MACE-MPA-0 (machine-learned potential) gives Sn3Zn2Mg2GeO12 (R3) a bulk modulus K of 151 GPa.

PET-MAD-S 1.6 (machine-learned potential) predicts that ZnMgH3F (Cm) has a bulk modulus K of 65 GPa.

SevenNet-l3i5 (machine-learned potential) gives Ga3InMg2O8 (R-3m) a bulk modulus K of 151 GPa.

PET-OMat-S (machine-learned potential) gives Ni2FeMn (Pmmm) a bulk modulus K of 129 GPa.

PET-OMat-S (machine-learned potential) gives TaRuN (P4/nmm) a bulk modulus K of 285 GPa.

PBE+D3(BJ) predicts that SeS5 (P1) has a bulk modulus K of 17 GPa.

PET-OMat-S (machine-learned potential) gives Ni3Co (I4/mmm) a bulk modulus K of 192 GPa.

PET-MAD-S 1.6 (machine-learned potential) predicts that Ga2In5Al3As4Sb6 (Pm) has a bulk modulus K of 51 GPa.